Formula; Case; Functional; Remark; Result
carbon dangling bond (C on a top-layer Si site, with three C neighbors) near the interface between SiO2 and the polar faces of 4H-SiC (model 4); 0.9 Å into the 4H-SiC from interface 1, the Si face, (0001), of 4H-SiC against SiO2, total charge 0, reaction: C-Cl + H2O → C-OH + HCl; r²SCAN + transition-state theory with a kT/h prefactor; "one path at one site in one model; an end point may not be fully relaxed; not checked against measurements"; "log10 of the zero-point-corrected reverse rate per second (at 125 °C) -14.6; log10 of the zero-point-corrected reverse rate per second (at 400 °C) -3.1"
homogeneous gas reaction in which Ti(CH3)Cl3 and Zn(C2H5)2 swap ligands to yield Ti(C2H5)(CH3)Cl2 and Zn(C2H5)Cl; -; PW6B95-D3(BJ)//ωB97X-D3(BJ); "not checked against measurements; the saddle lies below the separated products; part of the path wasn't followed, so the barrier may be higher"; transition-state enthalpy at 298 K (relative to the separated reactants, singlet path) -7.8 kJ/mol
α-quartz SiO2(0001) with a geminal silanol density of 9.7 nm⁻²; "band of the O-H stretch of hydrogen-bonded OH bonded to Si (the lower in wavenumber of 2 such; one mode per cell) at the reacting site after the step O-H* + SiMe3(NMe2) → O-SiMe3* + HNMe2, cell covering 1.4 square nanometres"; rev-vdW-DF2; "not checked against measurements; the product may have lower forms"; infrared intensity (per cell, field normal to the surface) 6.5 km/mol
the reaction Ti(CH3)Cl3* → TiCl3* + CH3* on Al-terminated Al3Ti(110) precovered with 10.7 C per nm²; 1.4 nm² cell; harmonic transition-state theory on optB88-vdW//rev-vdW-DF2; "the same calculation in rev-vdW-DF2 missed its lab check on clean surfaces' barriers; the layer has a lower arrangement that the search missed; the surface itself rearranges; counts from the reactant's rearranged layer; the top may be too high, as its layer is in a higher form than the reactant's; may include a further rebuilding of the surface; any barrier to entering the layer is left out"; log10 of the reaction probability per collision from the gas (300 °C, if the layer doesn't block it) 0.0
Zn interstitial in a-Ti35Al15N50; relaxed from the largest voids, site-averaged; PBEsol on r²SCAN geometries; "not checked against measurements; a learned potential made the glass"; solution energy (against bulk Zn) 1.06 eV
the gas-phase reaction [GaH2Me]2 → 2 GaH2Me; -; a collision-limit estimate on PBE0-D3(BJ); not checked against measurements; "log10 of an upper bound on the high-pressure rate constant in s⁻¹ (200 °C) 6.7; log10 of an upper bound on the high-pressure rate constant in s⁻¹ (300 °C) 8.7; log10 of an upper bound on the high-pressure rate constant in s⁻¹ (400 °C) 10.1"
unsupported 5-cation-layer (111) slab cleaved from ferroelectric o-HfO2 (Pca21); peroxide-type oxygen adsorption on both sides, 4 O per side per 45 Å² cell, polar c-axis; PBEsol on r²SCAN+rVV10 geometries; not checked against measurements; energy of the crystal that it was cut from relative to the bulk monoclinic (P21/c) phase 60.0 meV per cation
p-OSG (SiCOH) with 2 CH3 per 3 Si (cell composition Si27C18O45H54); reaction Si-O + H2S → Si-SH + H-O of one molecule with one Si-O bond, attack on Si bonded to 4 O, cleaving one typical 1.61 Å bond to O that bridges 2 Si at 149°; r²SCAN+rVV10; "not checked against measurements; the glass is a bond-switching model"; energy of the molecule beside the bond before it reacts (relative to the free gas and the empty glass) -0.41 eV